Computed values

Compound & Space group & Functional & Density [g/cm³] & Energy above competing phases [meV/atom] & Cohesive energy [eV/atom] & States at Fermi level [per eV per atom] \\
\hline
Zr$_{6}$C$_{2}$N & P4$_{2}$/mnm & DFT (r2SCAN) & 6.42 & 52 & 6.94 & 0.65 \\